DFT results

Calculations on ZrMoSe₃Te in #156 with BEEF-vdW yield a D(E) averaged from about 0.2 eV below to about 0.2 eV above EF of 0.416 states/eV per atom.